At the r²SCAN level, In2MoO3 (P3) shows a ρ of 5.76 g/cc, an energy relative to the most stable decomposition products of 115 meV per atom, a cohesive energy of 4.62 eV/atom and a D(EF) of 0.06 per eV per atom.
At the r²SCAN level, Sc3HfH8 (I4/mmm) shows a ρ of 5.02 g/cc, an energy relative to the most stable decomposition products of 0 meV per atom, a cohesive energy of 3.81 eV/atom and a D(EF) of 0.20 per eV per atom.
According to r2SCAN+U, Y2Ni2O5 (P21/c) has a ρ of 5.76 g/cc and an energy relative to the most stable decomposition products of 156 meV per atom.
According to r²SCAN, BaLaV2O6 (P4/mmm) has a ρ of 6.56 g/cc, an energy relative to the most stable decomposition products of 6 meV per atom, a cohesive energy of 6.39 eV/atom and a D(EF) of 0.31 per eV per atom.
At the r2SCAN+rVV10 level, BiMo2O7(O3) (P21/m) shows a ρ of 5.10 g/cc, an energy relative to the most stable decomposition products of 133 meV per atom and a cohesive energy of 4.79 eV/atom.
Experiment gives BiOF (zavaritskite, P4/nmm) a density of 9 g/cm³ (synthetic). According to r²SCAN, BiOF (P4122) has a ρ of 6.72 g/cc and an energy relative to the most stable decomposition products of 116 meV per atom.
According to r2SCAN+rVV10, In4SnTe3 (I4/mcm) has a ρ of 6.68 g/cc, an energy relative to the most stable decomposition products of 112 meV per atom, a cohesive energy of 2.91 eV/atom and a D(EF) of 0.07 per eV per atom.
According to r²SCAN, KBiTc2O6 (R3) has a ρ of 7.13 g/cc, an energy relative to the most stable decomposition products of 17 meV per atom and a cohesive energy of 4.88 eV/atom.